Computed values

Ga4Al2N5Sb (space group Cm, monoclinic)
functional: PET-OMAD-S (machine-learned potential)
remark: doubtful: it relaxed to a cell whose proportions differ from the given one's by over 8%
B0: 135 GPa

Ca5Pb4Al (space group P4/mmm, tetragonal)
functional: GGA-PBEsol
B0: 39 GPa

TiAl8 (space group I4/mmm, tetragonal)
functional: EAM (force field)
B0: 64 GPa

Y4IrS3 (space group Cmmm)
functional: SevenNet-0 (machine-learned potential)
B0: 75 GPa

Sb2InSn (space group Cmmm, orthorhombic)
functional: MACE-MPA-0 (machine-learned potential)
B0: 46 GPa

Ti2ZrCo3 (space group P4/mmm, tetragonal)
functional: r²SCAN
B0: 180 GPa

Mn3FeHg2Al2 (space group Fmmm, orthorhombic)
functional: GGA-PBEsol
B0: 126 GPa

Sc8Si (space group I4/mmm, tetragonal), keeping the Hf8Si lattice
functional: MACE-MPA-0 (machine-learned potential)
B0: 75 GPa

WZnGa2 (space group I-4m2, tetragonal)
functional: GGA-PBEsol
remark: doubtful: differences from other cells or methods may come from unequal k-meshes, smearings or other settings
B0: 165 GPa

TiCo6Pt5 (space group Cmmm, orthorhombic)
functional: EAM (force field)
B0: 224 GPa

IrCo4Pt2 (space group R3m, rhombohedral)
functional: MACE-MPA-0 (machine-learned potential)
B0: 243 GPa

Mg4PdCu3 (space group P4/mmm)
functional: GGA-PBEsol
B0: 83 GPa

Y2PdMn3Ga4 (space group P-4m2, tetragonal)
functional: GGA-PBEsol
B0: 96 GPa

MgSc2Ni (space group P4/mmm)
functional: GGA-PBEsol
B0: 59 GPa

PuAu5 (space group P6/mmm)
functional: GGA-PBEsol
B0: 132 GPa

CsCl-type MnRh
functional: GGA-PBEsol
B0: 206 GPa

Cd3HgS2Te2 (space group R3m)
functional: MACE-MPA-0 (machine-learned potential)
B0: 39 GPa

RhSeBr (space group P3m1, trigonal)
functional: DFT-LDA
B0: 39 GPa

TiCr2Ag9 (space group P4/mmm, tetragonal)
functional: MACE-MPA-0 (machine-learned potential)
B0: 87 GPa

Cu8AgAu (space group P2/m, monoclinic)
functional: r²SCAN
B0: 150 GPa

Co2WSi3 (space group P-4m2, tetragonal)
functional: SOGGA
B0: 223 GPa

PuSi3 (space group Pm-3m)
functional: r²SCAN
remark: not the ground state; doubtful
B0: 98 GPa

tetragonal Heusler MnRh2Sb
functional: SevenNet-0 (machine-learned potential)
remark: doubtful: it relaxed to a cell whose proportions differ from the given one's by over 8%
B0: 166 GPa

ZnSnGePAs (space group P1)
functional: PET-MAD-S 1.6 (machine-learned potential)
B0: 61 GPa

Nb2W3Pt (space group Cmmm, orthorhombic)
functional: SevenNet-l3i5 (machine-learned potential)
B0: 244 GPa

alpha-quartz germania
functional: GGA-PBEsol
B0: 38 GPa
experimental value: bulk modulus = 39.1 GPa (α-quartz)

RbLi2YCl6 (space group R-3, rhombohedral)
functional: GGA-PBEsol
B0: 16 GPa

Nb2CoAl3 (space group R-3m, rhombohedral)
functional: GGA-PBEsol
B0: 171 GPa

Ti2InSi (space group P4/mmm)
functional: GGA-PBEsol
B0: 123 GPa

W5Ir (space group Cmmm, orthorhombic)
functional: GGA-PBEsol
B0: 326 GPa

RuCuP (space group F-43m, cubic), keeping the RuPtP lattice
functional: GGA-PBEsol
B0: 147 GPa

K2ScRuO6 (space group Fm-3m, cubic)
functional: DFT-LDA
B0: 162 GPa